[r²SCAN] BaAu2Ga3 (C2/m): V/N = 22.7 Å³/atom